Calculated properties

## the reaction H2* → 2 H* on Mo(110) precovered with 1.1 C6H6 per nm², 1.75 nm² cell
r2SCAN+rVV10//rev-vdW-DF2 results
remark: the same calculation in rev-vdW-DF2 missed its lab check on clean surfaces' barriers
ETS − EIS, with the adsorbed reactant as initial state: 0.07 eV
Ea,rev (from separately adsorbed products): 1.25 eV
apparent activation barrier, referenced to the gas-phase reactant: -0.41 eV

## CH₃CH₂CH₃(ads) → CH₃CH₂CH₂(ads) + H(ads) on the Ru(101̄1) surface
r2SCAN+rVV10//rev-vdW-DF2 results
remark: the same calculation in rev-vdW-DF2 missed its lab check
ETS − EIS, with the adsorbed reactant as initial state: 0.51 eV
apparent activation barrier, referenced to the gas-phase reactant: -0.10 eV